According to rev-vdW-DF2, the reaction Ti(N(CH3)2)2Cl2* → Ti(N(CH3)2)2Cl* + Cl* on Al-terminated Al3Ti(110) precovered with 17.9 Ti per nm² (surface cell area 1.4 nm²) (remark: the surface itself rearranges; the program warned about an electronic state; the layer rearranges into a lower form than its reference) has a Ti-Cl distance in the transition state (breaking bond) of 3.25 Å, a magnitude of the transition state's imaginary frequency (rigid slab) of 68 cm-1, a net Bader charge on the adsorbate in the transition state of -2.04 e and a zero-point correction to the forward barrier of -0.01 eV. According to rev-vdW-DF2, the reaction TiCpCl2* → TiCpCl* + Cl* on Si/Ti-terminated Ti5Si3(0001) (remark: the program warned about an electronic state) has a Ti-Cl distance in the transition state (breaking bond) of 3.27 Å, a magnitude of the transition state's imaginary frequency (rigid slab) of 96 cm-1, a net Bader charge on the adsorbate in the transition state of -1.24 e and a zero-point correction to the forward barrier of -0.06 eV. According to rev-vdW-DF2, the reaction TiCpCl3* → TiCpCl2* + Cl* on Si-terminated C54-TiSi2(111) precovered with 8.8 Si per nm² (surface cell area 1.36 nm²) has a Ti-Cl distance in the transition state (breaking bond) of 2.81 Å, a magnitude of the transition state's imaginary frequency (rigid slab) of 66 cm-1, a net Bader charge on the adsorbate in the transition state of -0.36 e and a zero-point correction to the forward barrier of -0.01 eV.